* TiMoN₂ [P6̄m2], uniaxially strained by +1.5% along [0001]: PBE unit cell dimension a 2.871 angstrom, lattice constant c 11.22 angstrom, crystallographic density Dx 7.127 g cm⁻³, mean nearest-neighbor separation 2.162 angstrom, shortest N–X distance (X in the first shell) 2.138 angstrom, longest N–neighbour distance in the first coordination sphere 2.202 angstrom
* Hf₂WTiO₈ [Pm]: r2SCAN electronic DOS in a window of about ±0.4 eV centered on the Fermi energy 0.289 states/eV per atom, spin polarisation of the electronic states near the Fermi level 63.67 %, largest atomic spin magnetic moment 0.869 Bohr magnetons